HSE gives an O atom (bonded to 1 Si at 1.61 Å and 1 Hf at 2.02 Å with an angle of 149°; 3.3 Å from the defect's centre; 0.2 Å into the amorphous SiO2 from the interface) at interstitial O (charge 0; 0.3 Å into the amorphous HfO2 from the interface) in a stack of non-crystalline HfO2 layer over a non-crystalline SiO2 underlayer (remark: one small model of the interface; a lower structure may be missing) a ground-state IAO charge of O of -0.88 e.

HSE gives an O atom (bonded to 1 N at 1.37 Å and 2 Ga at 2.00 to 2.03 Å; bonded to the added N; 2.6 Å into the amorphous InGaZnO4 from the interface) at an O vacancy with 2 N in place of 2 O beside it (charge +5; spin moment 1 μB; 1.4 Å into the amorphous InGaZnO4 from the interface) in a stack of amorphous SiO2 on amorphous InGaZnO4 (remark: one small model of the interface; includes a wider rearrangement of the stack; an unsure alignment; atoms move off their sites; the defect has rebonded away from its first site) a ground-state IAO charge of O of -0.44 e.